DFT results

Formula	Space group	System	Functional	Result
monoclinic TaNbO5 (010) surface	P21/m	thickness t = 7.7 Å	DFT (PBEsol)	mean distance to the nearest neighbour 1.863 Å; distance between the film's outermost nuclei 6.237 Å; shortest distance between two atoms 1.823 Å
MnP-type NiSi	Pnma	(100) surface, 5.2 Å film	DFT (PBE)	mean distance to the nearest neighbour 2.285 Å; distance between the film's outermost nuclei 4.250 Å; shortest distance between two atoms 2.270 Å
β-gallium(II) selenide	-	atomically thin sheet, layer count 2	PBE+D3(BJ)	mean distance to the nearest neighbour 2.468 Å; height between the outermost atoms 12.84 Å; mean spacing of the layers 8.005 Å
tetragonal zirconium monosulfide (110) surface	P4/nmm	thickness t = 10.2 Å	DFT (PBE)	mean distance to the nearest neighbour 2.566 Å; distance between the film's outermost nuclei 8.320 Å; shortest distance between two atoms 2.513 Å
2H-molybdenum ditelluride	-	atomically thin sheet, layer count 3	r2SCAN+rVV10	mean distance to the nearest neighbour 2.720 Å; height between the outermost atoms 17.79 Å; mean spacing of the layers 7.101 Å
L10 titanium aluminide (101) surface	-	thickness t = 9.2 Å	r2SCAN meta-GGA	mean distance to the nearest neighbour 2.773 Å; distance between the film's outermost nuclei 7.019 Å; shortest distance between two atoms 2.747 Å
TaGa2Al	-	(100)-oriented film, about 8 Å thick, with tin in place of the outermost aluminum	DFT (PBEsol)	mean distance to the nearest neighbour 2.700 Å; height between the outermost atoms 6.216 Å; distance from a replaced site to the nearest atom of the rest of the film 2.848 Å
monoclinic Sb3GaSe4Te2	Cm	atomically thin sheet, layer count 2	r2SCAN+D3(BJ)	mean distance to the nearest neighbour 2.733 Å; height between the outermost atoms 16.47 Å; mean spacing of the layers 9.715 Å
rhombohedral CoCuSi4 (11-20) surface	R-3m	thickness t = 3.8 Å	DFT (PBEsol)	mean distance to the nearest neighbour 2.308 Å; distance between the film's outermost nuclei 2.301 Å; shortest distance between two atoms 2.283 Å
tetragonal SrCu2Sb2 (100) surface	P4/nmm	thickness t = 9.0 Å	r2SCAN meta-GGA	mean distance to the nearest neighbour 2.724 Å; distance between the film's outermost nuclei 7.308 Å; shortest distance between two atoms 2.549 Å
monoclinic W2MoS5Se	Cm	atomically thin sheet, thickness 1 layer	r2SCAN+D3(BJ)	mean distance to the nearest neighbour 2.415 Å; height between the outermost atoms 3.294 Å; lattice constant a 3.193 Å; lattice constant b 16.58 Å
In2AlSb3	I-4m2	(100) surface, 9.2 Å film	r2SCAN meta-GGA	mean distance to the nearest neighbour 2.751 Å; distance between the film's outermost nuclei 7.478 Å; shortest distance between two atoms 2.653 Å
rhombohedral Sn4C3Ge (11-20) surface	R3m	thickness t = 7.5 Å	DFT (PBE)	mean distance to the nearest neighbour 2.227 Å; distance between the film's outermost nuclei 7.443 Å; shortest distance between two atoms 2.126 Å
CoNiSi2	Pmn21	(010) surface, 5.2 Å film	DFT (PBE)	mean distance to the nearest neighbour 2.280 Å; distance between the film's outermost nuclei 4.332 Å; shortest distance between two atoms 2.268 Å
tetragonal lithium gallium oxide (001) surface	P41212	thickness t = 8.0 Å	DFT (PBEsol)	mean distance to the nearest neighbour 1.831 Å; distance between the film's outermost nuclei 6.594 Å; shortest distance between two atoms 1.740 Å
half-Heusler ScAuSn (110) surface	F-43m	thickness t = 9.2 Å	DFT (PBE)	mean distance to the nearest neighbour 2.770 Å; distance between the film's outermost nuclei 7.423 Å; shortest distance between two atoms 2.688 Å
CoS2	Pa-3	(001) surface, 5.4 Å film	DFT (PBEsol)	mean distance to the nearest neighbour 2.176 Å; distance between the film's outermost nuclei 3.976 Å; shortest distance between two atoms 2.166 Å
rhombohedral PdGa2Al2Ge (11-20) surface	R3m	thickness t = 8.6 Å	DFT (PBEsol)	mean distance to the nearest neighbour 2.528 Å; distance between the film's outermost nuclei 7.132 Å; shortest distance between two atoms 2.484 Å
tetragonal thorium oxysulfide (100) surface	P4/nmm	thickness t = 9.8 Å	r2SCAN meta-GGA	mean distance to the nearest neighbour 2.511 Å; distance between the film's outermost nuclei 8.509 Å; shortest distance between two atoms 2.218 Å
rutile-type silicon dioxide (001) surface	-	thickness t = 9.4 Å	r2SCAN meta-GGA	mean distance to the nearest neighbour 1.713 Å; distance between the film's outermost nuclei 8.262 Å; shortest distance between two atoms 1.655 Å
tetragonal Hg3S2Se (100) surface	I-4m2	thickness t = 4.2 Å	DFT (PBEsol)	mean distance to the nearest neighbour 2.483 Å; distance between the film's outermost nuclei 3.493 Å; shortest distance between two atoms 2.451 Å
monoclinic Ga6P3Sb2As (100) surface	C2	thickness t = 18.4 Å	r2SCAN meta-GGA	mean distance to the nearest neighbour 2.419 Å; distance between the film's outermost nuclei 16.97 Å; shortest distance between two atoms 2.326 Å
InGaSeTe	C2	(100) surface, 4.2 Å film	DFT (PBE)	mean distance to the nearest neighbour 2.672 Å; distance between the film's outermost nuclei 3.185 Å; shortest distance between two atoms 2.492 Å
wurtzite indium(III) antimonide (10-10) surface	P63mc	thickness t = 8.0 Å	DFT (PBEsol)	mean distance to the nearest neighbour 2.791 Å; distance between the film's outermost nuclei 5.962 Å; shortest distance between two atoms 2.757 Å